Computed values

- near-interface V_Si at SiO₂/relaxed Si₀.₅Ge₀.₅(001), 0.8 Å into the Si0.5Ge0.5 from interface 2, at a site bonded to 1 Ge + 2 O + 1 Si: HSE (remark: one site in one model; the defect moves or rebonds away from this site; this method missed its lab check; includes rebonding) defect transition level above the valence band of Si₀.₅Ge₀.₅ for charge -1 → 0, without lattice relaxation after the transition 0.09 eV, relaxation energy after the vertical transition from charge -1 to 0 0.19 eV, configuration coordinate displacement ΔQ for the 0/-1 transition 18.4 amu^½ Å